formula	symmetry	theory	G_Hill [GPa]	E_Hill [GPa]
orthorhombic ordered WGe₀.₅Si₁.₅	Cmmm, orthorhombic	PET-OMAD-S (machine-learned potential)	161.0	384.1